Calculated properties

Task: estimate the DFT (PBE) result for a neutral Co vacancy in CoAgAs4 (P21/c) (24-atom cell).
Answer: N(E) within ~0.4 eV of E_F 0.438 states/eV per atom

Task: estimate the PBE+D3(BJ) result for a Nb-on-Ti substitution (Nb_Ti) in TiSnS4 (P2/m) (1-in-4 replacement) (remark: doubtful: the average over energy may be far from the value at the Fermi level itself, and can even change the other way).
Answer: N(E) within ~0.4 eV of E_F 0.210 states/eV per atom

Task: estimate the rSCAN result for TiTaCo2Si2 (Pmn21).
Answer: N(E) within ~0.4 eV of E_F 0.588 states/eV per atom

Task: estimate the PW91 result for a Nb-on-Zr substitution (Nb_Zr) in zirconium disilicide (C2/c) (1-in-10 replacement).
Answer: N(E) within ~0.4 eV of E_F 0.293 states/eV per atom

Q: What does r2SCAN+D3(BJ)-ATM+SOC give for Ta3V3B4 (P2/m)?
A: The N(E) within ~0.4 eV of E_F is 0.342 states/eV per atom.

Q: What does DFT (PBE) give for ordered Hf0.25Ti0.75N (Pmmm)?
A: The N(E) within ~0.4 eV of E_F is 0.408 states/eV per atom.

Task: estimate the r2SCAN meta-GGA result for a Ge-on-As substitution (Ge_As) in TlBPAs (R3m) (dopant: Ge, 25%).
Answer: N(E) within ~0.4 eV of E_F 0.152 states/eV per atom

Q: What does optB88-vdW give for a Sb-on-Sn substitution (Sb_Sn) in ordered Sn0.5Ge0.5 (F-43m) (1-in-16 replacement) (remark: doubtful)?
A: The N(E) within ~0.4 eV of E_F is 0.128 states/eV per atom.

Task: estimate the DFT (PBEsol) result for FeB-type HfSi (Pnma).
Answer: N(E) within ~0.4 eV of E_F 0.281 states/eV per atom

Q: What does WC give for a neutral vacancy on the Cu sublattice (V_Cu) in SrCuSb (P63/mmc) (24-atom simulation cell)?
A: The N(E) within ~0.4 eV of E_F is 0.141 states/eV per atom.

Task: estimate the r2SCAN meta-GGA result for AgAl (Pm).
Answer: N(E) within ~0.4 eV of E_F 0.286 states/eV per atom

Q: What does vdW-DF-cx give for a Sn-on-Ga substitution (Sn_Ga) in ordered Ga0.5Al0.5 (R-3m) (dopant: Sn, 25%) (remark: doubtful: the k-mesh, or the interpolation on it, may be too coarse)?
A: The N(E) within ~0.4 eV of E_F is 0.403 states/eV per atom.

Task: estimate the DFT-LDA result for SrPbNb2O6 (Fm-3m).
Answer: N(E) within ~0.4 eV of E_F 0.300 states/eV per atom, modulus of rigidity (Hill average) 67.83 GPa, E_VRH 183.8 GPa, Poisson's ratio (Hill) 0.355, aggregate compressional wave velocity V_P 6.355 km s⁻¹ and transverse sound velocity v_t of the polycrystalline aggregate 3.013 km s⁻¹

Q: What does DFT (PBEsol) give for ordered Ni2Ge0.25Si0.75 (Pm)?
A: The N(E) within ~0.4 eV of E_F is 0.436 states/eV per atom.

Q: What does DFT (PBE) give for MnPdAs (P31m)?
A: The N(E) within ~0.4 eV of E_F is 0.518 states/eV per atom, the spin polarisation near the Fermi level is -4.41 % and the maximum atom-resolved spin moment is 3.765 Bohr magnetons.

Q: What does r2SCAN meta-GGA give for TaNbN (P31m)?
A: The N(E) within ~0.4 eV of E_F is 0.373 states/eV per atom.

Task: estimate the LDA (VWN) result for selenium (Pm-3m).
Answer: N(E) within ~0.4 eV of E_F 0.508 states/eV per atom

Task: estimate the r2SCAN+SOC result for a Mo-on-Ti substitution (Mo_Ti) in TiTaSi4 (C2) (1-in-5 replacement).
Answer: N(E) within ~0.4 eV of E_F 0.382 states/eV per atom

Q: What does LAK give for CrMoN2 (Pmm2) (remark: doubtful)?
A: The N(E) within ~0.4 eV of E_F is 0.673 states/eV per atom.

Q: What does WC give for Mg4In8SbAs3 (Cm) (remark: doubtful)?
A: The N(E) within ~0.4 eV of E_F is 0.289 states/eV per atom.

Task: estimate the DFT (PBE) result for W4SnMo3S16 (P-6m2).
Answer: N(E) within ~0.4 eV of E_F 0.235 states/eV per atom

Task: estimate the LAK result for a Fe-on-Pt substitution (Fe_Pt) (next to 4 Co, 4 Ni and 4 Pt) in MnCoPt3Ni3 (P4mm) (dopant: Fe, 16.7%).
Answer: N(E) within ~0.4 eV of E_F 0.512 states/eV per atom, spin polarisation near the Fermi level -39.36 %, total magnetic moment per cell 21.59 Bohr magnetons and maximum atom-resolved spin moment 3.924 Bohr magnetons

Q: What does r2SCAN meta-GGA give for a neutral vacancy on the Hf sublattice (V_Hf) in HfNbCrN3 (P3m1) (24-atom simulation cell) (remark: doubtful: the cells may differ in a second way, such as a distortion that only some of them made, so their differences needn't come from the stated change)?
A: The N(E) within ~0.4 eV of E_F is 0.200 states/eV per atom, the spin polarisation near the Fermi level is -19.93 %, the total magnetic moment per cell is 10.09 Bohr magnetons and the maximum atom-resolved spin moment is 2.310 Bohr magnetons.

Task: estimate the r2SCAN+rVV10 result for TaZrTe2S2 (P2/m).
Answer: N(E) within ~0.4 eV of E_F 0.440 states/eV per atom